First-principles data

Q: What does DFT (r2SCAN) give for SrMoF6 (I4/m, no. 87) (+2% strain applied along the [110] axis)?
A: The largest on-site spin moment is 1.264 μB and the uniaxial stress σ (positive in tension) is 2.059 GPa.

Q: What does hybrid DFT (HSE06) give for spinel nickel germanate ((001) biaxial strain, ε∥ = +2%, ε⊥ = 0)?
A: The largest on-site spin moment is 1.748 μB, the E_strained − E_unstrained is 11.00 meV atom⁻¹ and the average in-plane stress (tensile positive) is 8.428 GPa.
As measured, unstrained Ni2GeO4 (spinel, Fd-3m) has an ordered moment of 2.2 μB (for Ni, neutron diffraction).

Q: What does hybrid DFT (HSE06) give for FrRuF6 (R-3)?
A: The largest on-site spin moment is 1.900 μB.

Task: estimate the DFT (PBEsol) result for Mg3FeO4 (Pm-3m) (remark: not the ground state).
Answer: largest on-site spin moment 3.329 μB

Q: What does vdW-DF2 give for PbRuTeO6 (P312)?
A: The largest on-site spin moment is 1.443 μB.

Q: What does LDA (VWN) give for Rb2LiMoF6 (Fm-3m, no. 225) (constrained to the K2LiMoF6 lattice)?
A: The largest on-site spin moment is 1.896 μB.

Q: What does DFT (r2SCAN) give for VPd2Ni (P4/mmm) (on the lattice of VPd2Au)?
A: The largest on-site spin moment is 1.877 μB.

Task: estimate the PBEsol+SOC result for CsNdS2 (P63/mmc, no. 194) ((0001) in-plane biaxial strain of -3%).
Answer: largest on-site spin moment 2.857 μB and magnitude of the largest atomic orbital magnetic moment 1.904 μB